Calculated properties

With r²SCAN+rVV10, we obtain for Y2CBr2 (space group P-3m1) a net magnetic moment of 0.0 μB/atom.

Calculations on ThPd₂Si₂ (thorium palladium silicide) (space group I4/mmm) with DFT-r2SCAN yield a net magnetic moment of 0.0 μB/atom.

Calculations on Co₂CrO₆ (cobalt chromium oxide) (space group C2/m) with DFT-r2SCAN yield a net magnetic moment of 0.0 μB/atom.

With r²SCAN+U, we obtain for Bi2NiTiO6 (space group R3) a net magnetic moment of 0.0 μB/atom.

Calculations on La5NS4 (space group R-3m) with DFT-r2SCAN yield a net magnetic moment of 0.0 μB/atom.

Calculations on In1 Po1 Tl1 (space group P-3m1) with r²SCAN+rVV10 yield a net magnetic moment of 0.0 μB/atom.

With DFT-r2SCAN, we obtain for LiNbO3-type LiOsO3 (space group R3c) a net magnetic moment of 0.0 μB/atom.

Calculations on Na₂TiBr₆ (sodium titanium bromide) (space group P-31m) with DFT-r2SCAN yield a net magnetic moment of 0.0 μB/atom.

With DFT-r2SCAN, we obtain for La₂SnS₅ (lanthanum tin sulfide) (space group Pbam) a net magnetic moment of 0.0 μB/atom.

Calculations on HgMoO₄ (mercury molybdenum oxide) (space group Pmn2₁) with r²SCAN+D4 yield a net magnetic moment of 0.0 μB/atom.

With r²SCAN+rVV10, we obtain for F4 Li8 O5 Ta2 (space group P2/m) a net magnetic moment of 0.0 μB/atom.

Calculations on intermetallic YCu₂ (space group P6/mmm) with DFT-r2SCAN yield a net magnetic moment of 0.0 μB/atom.

With DFT-r2SCAN, we obtain for ZrTi (space group P-6m2) a net magnetic moment of 0.0 μB/atom.

With DFT-PBEsol, we obtain for GaAsO4 (space group I-4) a net magnetic moment of 0.0 μB/atom.

Calculations on ScBeB (scandium beryllium boride) (space group P6₃/mmc) with DFT-r2SCAN yield a net magnetic moment of 0.0 μB/atom.

Calculations on SrLa2ON2 (space group P3m1) with r²SCAN+rVV10 yield a net magnetic moment of 0.0 μB/atom.